Calculated properties

Q: What does transition-state theory on ωB97M-V//r2SCAN+rVV10 (no better than guessing on published processes) give for the initial uptake of SiHCl3 with no inhibitor on Si0.5Ge0.5(100)-(2×1), with one Cl on each dimer atom versus amorphous SiO2 with 4.1 OH per nm² (p_precursor = 10 Pa) (remark: r2SCAN+rVV10 missed its lab check on sticking probabilities; first steps on ideal surfaces, not a film's selectivity; one patch of a glass that a learned potential made; the limits are for a further step that takes 1 s or no time; the slab has a lower form; this approach missed its lab check on selectivity; uptake on Cl-terminated SiGe may be too low)?
A: The lower limit of log10 of the uptake rate on Cl-terminated SiGe over that on SiO2 (400 °C) is -18.8, the lower limit of log10 of the uptake rate on Cl-terminated SiGe over that on SiO2 (500 °C) is -17.9, the lower limit of log10 of the uptake rate on Cl-terminated SiGe over that on SiO2 (600 °C) is -17.2, the upper limit of log10 of the uptake rate on Cl-terminated SiGe over that on SiO2 (400 °C) is -9.5, the upper limit of log10 of the uptake rate on Cl-terminated SiGe over that on SiO2 (500 °C) is -8.1 and the upper limit of log10 of the uptake rate on Cl-terminated SiGe over that on SiO2 (600 °C) is -7.0.